Calculated properties

At the r²SCAN level, VIrB (space group Pnma) shows a K_0 of 302 GPa.

At the r2SCAN+U level, CoAlO3 (space group R-3, no. 148) shows a K_0 of 262 GPa.

According to r2SCAN+rVV10, HoOCl (space group Pmmn, no. 59) has a K_0 of 35 GPa.

According to r2SCAN+rVV10, KLaF4 (space group I41/amd, no. 141) has a K_0 of 64 GPa.